Simulation summary

Task: estimate the PBEsol result for Si with 2 Al and 1 As added and 1 host atom(s) removed (charge state +2, configuration 398307).
Answer: energy change from the start -0.21 eV

Task: estimate the PBEsol result for Ru: the Ru(0001) surface with 1 F and 2 Ru added, structure 84b867.
Answer: energy change from the start 0.31 eV

Q: What does PBEsol give for GaN: GaN with 3 Be and 2 H added, and 3 Ga removed, in charge state −1, structure 780939?
A: The energy change from the start is -1.12 eV.

Q: What does r2SCAN meta-GGA give for HfO2: monoclinic HfO2 with 3 C, 1 F and 1 H added, and 3 O removed, in charge state +2, structure 95853c?
A: The energy change from the start is -5.91 eV.

Q: What does PBEsol give for MgO: MgO with 2 B and 1 N added, and 1 Mg and 1 O removed, in charge state +1, structure 0b2615?
A: The energy change from the start is -0.46 eV.

Q: What does r2SCAN meta-GGA give for InP: InP with 2 N added, and 2 In and 1 P removed, structure 7103bf?
A: The energy change from the start is -2.17 eV.

Task: estimate the PBEsol result for ZrO2: monoclinic ZrO2 with 3 O removed, in charge state +1, structure f1cb01.
Answer: energy change from the start 0.07 eV

Q: What does PBEsol give for SiC: 4H-SiC with 2 Al, 1 C and 1 N added, and 2 Si removed, in charge state −2, structure 4b0e7c?
A: The energy change from the start is -0.92 eV.